First-principles data

Within PBEsol, sodium at the tantalum position in B-Ta<sub>2</sub>O<sub>5</sub> (1-in-8 replacement) is found to have a total magnetization of the cell of 4 Bohr magnetons and a largest local magnetic moment (spin contribution) of 1.056 Bohr magnetons.
Within WC, a neutral As-on-Cu antisite in PdCuAsO (P4/nmm) (32-atom cell) is found to have a density of electronic states g(E) within roughly 0.4 eV on either side of the Fermi level of 0.569 states/eV per atom.